Formula	Space group	System	Theory	Remark	Result
orthorhombic FeSe2	-	electrons in the conduction band	r²SCAN + SOC	The undoped crystal's own electrons and holes change the coefficient by 10 μV/K or more up to 10¹⁸ per cm³ at 600 K and up to 10¹⁹ at 900 K, and the second set's often at heavier doping and lower temperature too. Those values hang on the gap, and on giving electrons and holes the same relaxation time. r2SCAN usually makes a gap too narrow	maximum power factor per unit relaxation time (PF/τ) at 300 K 22 ×10¹⁰ W/(m K² s); maximum power factor per unit relaxation time (PF/τ) at 600 K 74 ×10¹⁰ W/(m K² s); maximum power factor per unit relaxation time (PF/τ) at 900 K 110 ×10¹⁰ W/(m K² s)
gray As	R-3m	-	HSE06 + SOC	-	300 K conductivity-to-relaxation-time ratio (undoped) 120 ×10¹⁸ per Ω m s; 600 K conductivity-to-relaxation-time ratio (undoped) 120 ×10¹⁸ per Ω m s; 900 K conductivity-to-relaxation-time ratio (undoped) 130 ×10¹⁸ per Ω m s
PtSrSi	P213	-	HSE06 + SOC	-	intrinsic S at 300 K 6 μV/K; intrinsic S at 600 K 13 μV/K; intrinsic S at 900 K 20 μV/K
RbEu3F10	Fm-3m	-	r²SCAN	-	1D u_rms(Rb) at 0 K 0.053 angstrom; 1D u_rms(Eu) at 0 K 0.032 angstrom; 1D u_rms(F) at 0 K 0.066 angstrom
Sn3Ca2O8	P63mc	temp. 600 K	r²SCAN	-	frequency below which phonons contribute 50% of κ_L in 100 nm grains 72 cm-1; frequency below which phonons contribute 90% of κ_L in 100 nm grains 240 cm-1
BaCu2As2O8	P21/c	-	r²SCAN	-	F_vib(50 K) 68 meV/atom; F_vib(100 K) 65 meV/atom; F_vib(200 K) 54 meV/atom; F_vib(298 K) 35 meV/atom; F_vib(600 K) -58 meV/atom; F_vib(1000 K) -237 meV/atom
La2MnCuAs2O2	P-4m2	at 600 K	r²SCAN	metallic, and in good metals electrons carry most of the heat; the lattice part leaves out scattering by electrons, so may be too high	a-axis lattice thermal conductivity of a single 100 nm grain 3.0 W/m·K; grain-interior phonon thermal conductivity parallel to b at 100 nm grain size 3.0 W/m·K; phonon thermal conductivity in the c direction inside one 100 nm grain 0.80 W/m·K
B2S2O9	C2	-	r²SCAN and r²SCAN+rVV10	-	electronic contribution to the dielectric constant 2.59; ionic dielectric constant 2.43; RI 1.61; optical anisotropy Δn 0.037; reflectance in the transparent region below the gap 0.055; electronic polarizability α_e 11.2 Å³ per formula unit